Within BEEF-vdW, the (010) surface of TeSO4 [Ima2] (12.3 Å film) is found to have an electron affinity (EA) of 4.37 eV.
Within r2SCAN+D4, the (100) face of tetragonal ordered Mg0.25Zn0.75O [No. 139] (4.3 Å thick layer) is found to have an electron affinity (EA) of 3.33 eV.